crystal & symmetry & theory & calculated bandgap energy [eV] \\
\hline
Fe5Pt3Ni4 & Pm & DFT (r2SCAN) & 0.00 \\